DFT results

At the DFT (r2SCAN) level, interstitial nitrogen atom at a 90° Shockley partial dislocation in cubic silicon (Si) in Fd-3m (Burgers vector 1/6⟨112⟩, line along ⟨110⟩, glide plane (111), core structure: glide set, with the single-period reconstruction, one defect per 15.4 Å of line) (remark: this method missed its lab check) shows a defect–dislocation binding energy for q = 0, positive for attraction of 2.25 eV, a defect–dislocation binding energy for q = +1, positive for attraction of 2.00 eV and a defect–dislocation binding energy for q = -1, positive for attraction of 2.39 eV. According to DFT (r2SCAN), substitutional S on the As site at the Ga-core 30° Shockley partial in cubic gallium(III) arsenide (GaAs) in F-43m (Burgers vector 1/6⟨112⟩, line along ⟨110⟩, glide plane (111), core structure: glide set, with its core atoms paired along the line, one defect per 16.0 Å of line) (remark: this method missed its lab check in Si; includes the potential of a charged line, which depends on the cell) has a defect–dislocation interaction energy, attraction counted as positive, Fermi energy 0.18 eV above the valence band edge of 0.45 eV and a defect–dislocation interaction energy, attraction counted as positive, Fermi energy 0.88 eV above the valence band edge of 0.45 eV. At the DFT-PBEsol level, interstitial Cl at the 1/2⟨111⟩ 71° mixed dislocation in W in Im-3m (Burgers vector 1/2⟨111⟩, line along ⟨111⟩, glide plane (110), one defect per 8.2 Å of line) (remark: the same calculation in r2SCAN missed its lab check) shows a segregation energy to the dislocation, sign chosen so that positive means attraction of 6.14 eV. At the HSE06 on r2SCAN geometries level, interstitial silicon at the basal 30° Shockley partial with an carbon core in hexagonal silicon carbide (SiC) in P6_3mc (4H polytype, Burgers vector 1/3⟨1-100⟩, line along ⟨11-20⟩, glide plane (0001), core structure: glide set, with its core atoms paired along the line, one defect per 12.3 Å of line) (remark: the same calculation in r2SCAN missed its lab check in Si; the core shifts or is rebuilt, so it depends on the defects' spacing) shows a binding energy to the dislocation (positive = attractive) for a mid-gap Fermi level, charge state 0 at the core and +2 in the bulk of 5.74 eV, a defect–dislocation binding energy for q = +2, positive for attraction of 5.47 eV and a defect–dislocation binding energy for q = 0, positive for attraction of 6.93 eV. According to RPBE on PBEsol geometries, Mo-site Sb impurity at the screw dislocation (b = 1/2⟨111⟩) in cubic molybdenum (Mo) in Im-3m (slip vector 1/2⟨111⟩, line sense along ⟨111⟩, one defect per 8.1 Å of dislocation length) (remark: the same calculation in r2SCAN missed its lab check in other metals) has a segregation energy to the dislocation, sign chosen so that positive means attraction of 0.67 eV. According to RPBE on PBEsol geometries, Co solute substituting for Ir at the edge dislocation with Burgers vector 1/2⟨110⟩ in cubic iridium (Ir) in Fm-3m (b = 1/2⟨110⟩, line direction ⟨112⟩, slip plane (111), defect spacing of 9.4 Å along the line) (remark: the same calculation in r2SCAN missed its lab check in other metals) has a segregation energy to the dislocation, sign chosen so that positive means attraction of 0.40 eV. According to HSE06 on r2SCAN geometries, V_N at the c-screw threading dislocation along [0001] in hexagonal gallium(III) nitride (GaN) in P6_3mc (b = [0001], u = [0001], lowest-energy core of those found, linear defect density 1/(10.4 Å)) (remark: the same calculation in r2SCAN missed its lab check in Si) has a defect–dislocation binding energy for q = +1, positive for attraction of 2.91 eV. At the r2SCAN on PBEsol geometries level, H interstitial at a prismatic ⟨a⟩ edge dislocation in hexagonal ruthenium metal (Ru) in P6_3/mmc (b = 1/3⟨11-20⟩, line direction [0001], slip plane (1-100), one defect per 8.5 Å of dislocation line) (remark: this method missed its lab check in other metals) shows a segregation energy to the dislocation, sign chosen so that positive means attraction of 0.41 eV. According to DFT-PBEsol, Re on Cu's site at the 1/2⟨110⟩ 60° dislocation in Cu in Fm-3m (Burgers vector 1/2⟨110⟩, line along ⟨110⟩, glide plane (111), one defect per 7.6 Å of line) (remark: the same calculation in r2SCAN missed its lab check) has a segregation energy to the dislocation, sign chosen so that positive means attraction of 0.09 eV. At the HSE06 on r2SCAN geometries level, Sb dopant on the Ge lattice site at the Shockley partial with 90° between its line and Burgers vector in cubic germanium (Ge) in Fd-3m (Burgers vector 1/6⟨112⟩, line along ⟨110⟩, glide plane (111), core structure: glide set, with the double-period reconstruction, one defect per 16.1 Å of line) (remark: the same calculation in r2SCAN missed its lab check in Si; an electronic state is unsure) shows a defect–dislocation interaction energy, attraction counted as positive, Fermi energy 0.04 eV above the valence band edge of 0.21 eV and a defect–dislocation interaction energy, attraction counted as positive, Fermi energy 0.61 eV above the valence band edge of 0.21 eV.